Relaxed structures from a DFT study of the reaction H2* → 2 H* on Ni-terminated δ-Ni2Si(100) (axes b < a < c) precovered with 5.7 SiCl per nm²

They can include metastable forms and reference structures, such as a clean host or a free molecule. Learned potentials proposed many of the starting structures, and made any amorphous part.

A slab (Cl6Ni48Si30), relaxed in rev-vdW-DF2 with the first 32 atoms held:
84
Lattice="10.2355 0 0 -0.551 10.2207 0 0 0 22.5" pbc="T T F"
Ni 0.311 1.679 6
Ni 7.85 4.234 6
Ni 5.154 6.789 6
Ni 2.457 9.344 6
Ni 4.737 0.949 6.646
Ni 2.041 3.504 6.646
Ni 9.58 6.059 6.646
Ni 6.883 8.614 6.646
Si 9.008 0.055 6.872
Si 6.311 2.61 6.872
Si 3.615 5.165 6.872
Si 0.918 7.72 6.872
Si 2.542 1.332 7.232
Si -0.155 3.887 7.232
Si 7.384 6.443 7.232
Si 4.687 8.998 7.232
Ni 8.507 2.226 7.459
Ni 5.81 4.782 7.459
Ni 3.114 7.337 7.459
Ni 0.417 9.892 7.459
Ni 6.777 0.401 8.104
Ni 4.081 2.956 8.104
Ni 1.384 5.511 8.104
Ni 8.923 8.067 8.104
Ni 0.762 2.154 8.508
Ni 8.3 4.709 8.508
Ni 5.604 7.264 8.508
Ni 2.907 9.819 8.508
Ni 9.268 0.329 9.154
Ni 6.571 2.884 9.154
Ni 3.874 5.439 9.154
Ni 1.178 7.994 9.154
Si 4.985 1.221 9.316
Si 2.293 3.771 9.327
Si 9.838 6.321 9.316
Si 7.132 8.877 9.326
Si 8.75 2.497 9.732
Si 0.674 10.149 9.732
Si 6.049 5.036 9.769
Si 3.355 7.589 9.769
Ni 7.633 6.706 9.927
Ni 4.937 9.261 9.927
Ni 2.789 1.585 9.952
Ni 0.085 4.147 9.952
Ni 7.172 0.909 10.569
Ni 4.496 3.411 10.574
Ni 1.816 5.95 10.574
Ni 9.409 8.488 10.57
Ni 0.335 1.704 10.992
Ni 7.876 4.226 11.059
Ni 5.197 6.835 11.05
Ni 2.448 9.369 11.059
Ni 4.723 0.93 11.588
Ni 2.006 3.467 11.585
Ni 9.561 6.044 11.588
Ni 6.898 8.63 11.631
Si 9.034 0.083 11.675
Si 6.298 2.626 11.996
Si 3.602 5.151 12.003
Si 0.935 7.708 11.996
Si 7.352 6.404 12.206
Si 4.651 8.964 12.206
Si 2.482 1.278 12.257
Si -0.206 3.824 12.257
Ni 5.784 4.776 12.301
Ni 3.109 7.31 12.301
Ni 8.49 2.177 12.424
Ni 0.368 9.872 12.424
Ni 4.014 2.907 12.993
Ni 1.339 5.441 12.993
Ni 6.705 0.398 13.057
Ni 8.924 7.995 13.058
Si 4.923 1.24 14.066
Si 2.329 3.808 14.092
Si 9.861 6.261 14.066
Si 7.136 8.882 14.065
Si 8.416 1.178 14.436
Si 9.61 9.746 14.436
Cl 4.06 0.222 15.64
Cl 1.375 2.8 15.644
Cl 8.893 5.346 15.642
Cl 6.222 7.917 15.642
Cl 7.908 1.885 16.322
Cl 0.109 9.276 16.323
